Calculated properties

crystal	space group	case	functional	remark	result
As1 O5 Sb1	C2/c	-	hybrid DFT (HSE06)	-	optical permittivity ε_opt 3.20; real part of the refractive index 1.79; birefringence magnitude 0.086; reflectivity below the band gap 0.080; α_e 9.48 Å³ per formula unit
Mg1 S2 Zn1	Cm	electrons in the conduction band	r2SCAN+SOC	-	thermoelectric power (TEP) at 900 K with doping of 1e+18 per cubic centimetre -458 μV/K; thermoelectric power (TEP) at 900 K with doping of 1e+19 per cubic centimetre -265 μV/K; thermoelectric power (TEP) at 900 K with doping of 1e+20 per cubic centimetre -106 μV/K
B1 Ba1 Na1 O3	C2/m	p-type conduction	HSE06+SOC	The holes are so heavy that they may hop rather than move in bands, which the calculation assumes	thermoelectric power (TEP) at 600 K with doping of 1e+18 per cubic centimetre 804 μV/K; thermoelectric power (TEP) at 600 K with doping of 1e+19 per cubic centimetre 606 μV/K; thermoelectric power (TEP) at 600 K with doping of 1e+20 per cubic centimetre 408 μV/K; thermoelectric power (TEP) at 600 K with doping of 1e+21 per cubic centimetre 215 μV/K
O9 P2 Te2	Cc	-	DFT (r2SCAN)	-	mean coefficient of linear thermal expansion at 100 K 5.4 10⁻⁶/K; mean coefficient of linear thermal expansion at 200 K 8.3 10⁻⁶/K; mean coefficient of linear thermal expansion at 300 K 9.7 10⁻⁶/K; mean coefficient of linear thermal expansion at 400 K 10.6 10⁻⁶/K; mean coefficient of linear thermal expansion at 500 K 11.1 10⁻⁶/K; mean coefficient of linear thermal expansion at 700 K 11.6 10⁻⁶/K
Ba1 N8 Si6	Imm2	-	DFT (r2SCAN)	-	RMS displacement per Cartesian direction of N atoms at 0 K 5.1 pm; RMS displacement per Cartesian direction of N atoms at 300 K 6.6 pm; RMS displacement per Cartesian direction of Si atoms at 0 K 3.9 pm; RMS displacement per Cartesian direction of Si atoms at 300 K 5.3 pm; RMS displacement per Cartesian direction of Ba atoms at 0 K 3.8 pm; RMS displacement per Cartesian direction of Ba atoms at 300 K 8.7 pm
Li2 O1	P42/mnm	-	DFT (r2SCAN)	-	specific heat at constant volume at 298 K 1.75 kJ/(kg K)
As4 Ga4 S1 Zn1	R3m	electrons in the conduction band	r2SCAN+SOC	-	thermoelectric power (TEP) at 600 K with doping of 1e+18 per cubic centimetre -279 μV/K; thermoelectric power (TEP) at 600 K with doping of 1e+19 per cubic centimetre -140 μV/K; thermoelectric power (TEP) at 600 K with doping of 1e+20 per cubic centimetre -109 μV/K
Fe1 Mo1 O7 V1	P-1	-	r2SCAN+U and HSE06	-	maximum polar LO phonon wavenumber 1043 1/cm
Cs3 Ga1 Se3	P21/c	-	r2SCAN+rVV10	-	rms vibrational amplitude of cesium along a single axis at T = 298 K 0.180 Å; rms vibrational amplitude of gallium along a single axis at T = 298 K 0.134 Å; rms vibrational amplitude of selenium along a single axis at T = 298 K 0.156 Å
Ag1 Ca2 Cu1 F8	P-1	-	DFT (r2SCAN)	-	root mean square displacement (RMSD) of Ag along the crystallographic a axis at 298 K 0.101 Å; √⟨u_b²⟩ of Ag at 298 K 0.092 Å; u_rms,∥c(Ag, 298 K) 0.104 Å; root mean square displacement (RMSD) of Ca along the crystallographic a axis at 298 K 0.088 Å; √⟨u_b²⟩ of Ca at 298 K 0.092 Å; u_rms,∥c(Ca, 298 K) 0.087 Å
Ba2 O6 Ru1 Sr1	I4/m	-	DFT (r2SCAN)	-	phonon free energy at 50 K 50 meV per atom; phonon free energy at 100 K 46 meV per atom; phonon free energy at 200 K 31 meV per atom; phonon free energy at 298 K 7 meV per atom; phonon free energy at 600 K -106 meV per atom; phonon free energy at 1000 K -314 meV per atom
GeAs2Se4	R-3m	-	r2SCAN+rVV10	-	minimum arsenic–selenium bond distance d_min 2.62 Å; minimum germanium–selenium bond distance d_min 2.75 Å